Computed values

Cs$_2$Zn$_2$HfSeS$_4$ (C2/c, No. 15) by r2SCAN → mass density 4.71 g/cm^3, signed distance to the hull of all other phases (positive above) 61 meV per atom, cohesion energy 3.88 eV atom⁻¹
SrBi$_2$Se$_4$ (Pnma, No. 62) by r²SCAN+rVV10 → mass density 6.59 g/cm^3, signed distance to the hull of all other phases (positive above) 4 meV per atom, cohesion energy 3.53 eV atom⁻¹
Bi2In3O4F7 (P2/c) by r²SCAN+rVV10 → mass density 7.80 g/cm^3, signed distance to the hull of all other phases (positive above) 33 meV per atom, cohesion energy 4.26 eV atom⁻¹
Ba2TmCu3O6 (P4/mmm) by r2SCAN → mass density 6.96 g/cm^3, signed distance to the hull of all other phases (positive above) -5 meV per atom
Rb4Sc19In10 (P-3m1) by r²SCAN+rVV10 → mass density 3.85 g/cm^3, signed distance to the hull of all other phases (positive above) 54 meV per atom, cohesion energy 3.71 eV atom⁻¹, DOS(E$_F$) 0.85 per eV per atom
K$_3$Sr$_{16}$Sm$_5$SbAsS$_{22}$ (P1, No. 1) by r²SCAN+rVV10 → mass density 4.03 g/cm^3, signed distance to the hull of all other phases (positive above) 29 meV per atom
Li$_2$BaTa$_2$O$_7$ (I4/mmm, No. 139) by r2SCAN → mass density 7.19 g/cm^3, signed distance to the hull of all other phases (positive above) 11 meV per atom, cohesion energy 6.44 eV atom⁻¹
Fe$_3$Al$_2$Si$_4$ (Cmcm, No. 63) by r2SCAN → mass density 5.06 g/cm^3, signed distance to the hull of all other phases (positive above) 26 meV per atom, cohesion energy 4.68 eV atom⁻¹, DOS(E$_F$) 0.17 per eV per atom
KZr10O2N9 (P-3m1) by r2SCAN → mass density 6.73 g/cm^3, signed distance to the hull of all other phases (positive above) 28 meV per atom, cohesion energy 6.91 eV atom⁻¹, DOS(E$_F$) 0.22 per eV per atom
Ta$_{11}$TcGe$_{24}$ (Pmmm, No. 47) by r2SCAN → mass density 11.08 g/cm^3, signed distance to the hull of all other phases (positive above) 79 meV per atom, cohesion energy 5.33 eV atom⁻¹, DOS(E$_F$) 0.24 per eV per atom
Cs$_4$AsF$_3$ (Cmcm, No. 63) by r²SCAN+rVV10 → mass density 4.72 g/cm^3, signed distance to the hull of all other phases (positive above) 59 meV per atom, cohesion energy 3.39 eV atom⁻¹, DOS(E$_F$) 0.06 per eV per atom
Sr$_2$Pd$_2$In (C2/c, No. 15) by r²SCAN+rVV10 → mass density 6.62 g/cm^3, signed distance to the hull of all other phases (positive above) -38 meV per atom, cohesion energy 3.78 eV atom⁻¹, DOS(E$_F$) 0.30 per eV per atom
Pt$_2$Sn (P4/mmm, No. 123) by r²SCAN+rVV10 → mass density 16.78 g/cm^3, signed distance to the hull of all other phases (positive above) 242 meV per atom, cohesion energy 5.47 eV atom⁻¹, DOS(E$_F$) 0.63 per eV per atom
MoHg7As7P6 (R3) by r2SCAN → mass density 6.76 g/cm^3, signed distance to the hull of all other phases (positive above) 216 meV per atom, cohesion energy 2.23 eV atom⁻¹
TiVSbO$_6$ (P4$_2$nm, No. 102) by r²SCAN+U → mass density 5.38 g/cm^3, signed distance to the hull of all other phases (positive above) 9 meV per atom
AlTlRbCsS4 (C2/c, No. 15) by r2SCAN → mass density 3.98 g/cm^3, signed distance to the hull of all other phases (positive above) 11 meV per atom, cohesion energy 3.53 eV atom⁻¹